DFT results

WC+SOC run on rock salt silver(I) chloride in Fm-3m, No. 225, (111) in-plane biaxial strain of +1.6% (remark: doubtful) finished: hole mass (harmonic mean over directions) = 0.676 m_e